First-principles data

compound & space group & system & method & remark & ionization potential [eV] \\
\hline
AgInZrTe3 & P21/m & (010) surface, 4.1 Å film & GGA-PBEsol & - & 5.37 \\
CsSbF$_4$(100) slab & C2, monoclinic & 15.1 Å film & HSE03 & - & 7.43 \\
CoPS(100) slab & P2$_1$/c, monoclinic & 10.7 Å film & GGA-PBEsol & - & 5.06 \\
AlGeP(11$\bar{2}$0) slab & P3m1, trigonal & 9.8 Å film & SCAN & - & 5.26 \\
InP & - & thin (110)-oriented layer, about 10 Å thick, with As for the outermost P & HSE & - & 5.37 \\
Mg$_2$TaN$_3$(010) slab & C2/m, monoclinic & 13.9 Å film & HSE & - & 5.05 \\
monoclinic NiWO$_4$(010) slab & - & 11.2 Å film & vdW-DF & not the ground state & 7.46 \\
SnSi$_2$Ge$_3$(110) slab & C2/m, monoclinic & 7.9 Å film, hydrogen-capped & HSEsol & - & 4.85 \\
Hg3STe2 & Imm2 & (010) surface, 20.1 Å film & r2SCAN+rVV10 & - & 5.09 \\
Al$_2$S$_2$Se & C2/m, monoclinic & nanosheet, 2 layers & HISS & - & 6.80 \\
Sc4STe5 & C2/m & (010) surface, 7.8 Å film & GGA-PBEsol & - & 4.66 \\
Ba2MgB2S6 & C2/m & (100) surface, 9.9 Å film & MGGAC & - & 4.69 \\
ZnSi2O5 & Cmcm & (001) surface, 14.6 Å film & r²SCAN & - & 7.63 \\
Ag$_2$AlF$_5$ & - & thin (010)-oriented layer, about 14 Å thick (on the ordered crystal's own axes) & HSE & - & 8.08 \\
CaO$_3$ & - & thin (010)-oriented layer, about 9 Å thick & HSE12s & - & 6.55 \\
ThNI & - & bromine-for-iodine substitution in a sheet, 25% Br & r²SCAN & - & 6.19 \\
AmCl$_3$(0001) slab & P6$_3$/m, hexagonal & 8.2 Å film & r²SCAN & - & 6.26 \\
BeHgS$_2$(100) slab & Pna2$_1$, orthorhombic & 12.8 Å film & HSE12s & - & 6.68 \\
PbCd$_3$Se$_2$Te$_2$(010) slab & Amm2, orthorhombic & 15.1 Å film & SCAN & - & 5.35 \\
AgIn$_2$SbTe$_2$(010) slab & Cmc2$_1$, orthorhombic & 11.8 Å film & r²SCAN & - & 4.96 \\
MoTlOI$_4$ & C2, monoclinic & nanosheet, 2 layers & HISS & not the ground state & 6.47 \\
ZrMoO$_4$(110) slab & I4$_1$/amd, tetragonal & 8.8 Å film & HISS & - & 5.65 \\
Na$_2$ZrCl$_6$ & R$\bar{3}$, rhombohedral & nanosheet, 2 layers & r2SCAN+D3(BJ)-ATM & - & 8.50 \\
BaAg2SnS2Se2 & C2 & (100) surface, 4.1 Å film & r²SCAN & - & 5.81 \\
Pb$_4$S$_3$Se(001) slab & Pmmn, orthorhombic & 16.8 Å film & r²SCAN & - & 4.77 \\
BaMg2Bi2 & I4/mmm & (101) surface, 17.6 Å film & HSE & - & 4.58 \\
LiMgBN2 & I-4m2 & (100) surface, 15.1 Å film & GGA-PBEsol & - & 4.84 \\
InSb$_2$Se(010) slab & P$\bar{1}$, triclinic & 13.9 Å film & sX-LDA & - & 5.21 \\
InSbS & C2/m, monoclinic & nanosheet, 2 layers & optB86b-vdW & - & 5.41 \\
MgSn5Te6 & C2/m & (010) surface, 13.2 Å film & r²SCAN & - & 4.67 \\
ZrBr2 & R-3 & (10-11) surface, 14.5 Å film & HLE16 & - & 6.36 \\
NaTaN2 & I-42d & (110) surface, 7.5 Å film & r²SCAN & - & 3.93 \\